## ordered Cd0.5Hg0.5S0.5Te0.5 in #160
rev-vdW-DF2 results
formation energy from the elements: -0.38 eV per atom

## MgLa3Y2 in #123, +1.5% uniaxial deformation along [110]
r²SCAN results
remark: doubtful: it relaxed to a cell whose proportions differ from the given one's by over 8%
density of states within about 0.2 eV of the Fermi energy: 1.399 states/eV per atom
E_strained − E_unstrained: 0.387 meV per atom
uniaxial stress (tension positive): 0.368 GPa

## hexagonal Ac2O3 in #164, at 8 GPa
r²SCAN results
low-frequency dielectric constant: 19.1

## ZnBiI in #63
vdW-DF3-opt2 results
lowest ω_opt(Γ) (< 0 if imaginary): 12.06 1/cm